First-principles data

Ge2SSe in P3m1, No. 156, Bi on the Se site, 1 in 9
functional: r²SCAN+rVV10
near-Fermi-level density of states (DOS, window half-width ≈ 0.4 eV): 0.117 states/eV per atom

niobium diboride in P-3m1, No. 164, Ge on the Nb site, 1 in 18
functional: SG4
remark: doubtful: it includes the strain energy of another functional's geometry
energy of substitution: 5.09 eV

RhS3Sb, Ir on the Rh site in a sheet, 1 in 8
functional: r²SCAN
energy of substitution: 0.38 eV

OPb2Ti6 in P-3m1, No. 164
functional: r²SCAN+rVV10
volume: 16.4 Å3/atom

Ba2FN in R-3m, No. 166, (10-10) facet, 5.7 Å film
functional: PBEsol
calculated energy band gap: 0.00 eV

In2Al5As7 in Cm
functional: HSE06
calculated maximum gap around the Fermi energy: 1.960 eV
calculated energy of the lowest unoccupied state relative to the highest occupied state: 1.960 eV

PbSn3Te4 in Cmmm, Cu substituting for Sn (site 1 of 2), 1 in 12
functional: mBEEF
remark: doubtful: it includes the strain energy of another functional's geometry
energy of substitution: 0.55 eV

Mg2AsN3 in Cmc21, Se substituting for N (next to 1 As), 1 in 24
functional: vdW-DF-cx
calculated maximum gap around the Fermi energy: 1.613 eV
calculated energy of the lowest unoccupied state relative to the highest occupied state: 0.175 eV

AgIn3Ir2Y3 in P-62m, No. 189
functional: PET-OMat-S (machine-learned potential)
E_f: -0.62 eV/atom

Bi3SbSe3 in P21/m, No. 11, Mg on the Bi site (next to 1 Sb and 5 Se), 1 in 12
functional: HSE06
remark: doubtful: it includes the strain energy of another functional's geometry
energy of substitution: -1.03 eV

C5OZr6 in C2/m, No. 12, B on the C site (site 1 of 3), 1 in 20
functional: r²SCAN+SOC
remark: doubtful: it includes the strain energy of another functional's geometry
energy of substitution: 1.13 eV

Mo8Nb in I4/mmm, No. 139
functional: rev-vdW-DF2
near-Fermi-level density of states (DOS, window half-width ≈ 0.4 eV): 0.626 states/eV per atom